Task: estimate the PBEsol result for ordered LuIn$_{0.5}$Ga$_{0.5}$Se$_3$ (P$\bar{6}$m2, no. 187) (at 1.5 GPa).
Answer: cell parameter a 4.309 Å, c lattice constant 16.02 Å, density ρ 6.501 g/cm^3, average nearest-neighbor distance 2.622 Å, min. In–1NN distance 2.488 Å and longest center-to-vertex distance in the In coordination polyhedron 2.766 Å